Simulation summary

crystal & functional & static dielectric constant & expt. \\
\hline
ilmenite NiTiO3 & DFT-PBEsol & 26.4 & static permittivity = 17.8 (ceramic, microwave frequency (GHz)) \\